Computed values

MgCd₃S₂Te₂ (space group Cm)
functional: PET-MAD-S 1.6+D3(BJ) (machine-learned potential)
remark: without LO-TO splitting
maximum zone-center phonon frequency (no LO-TO splitting): 342 cm^-1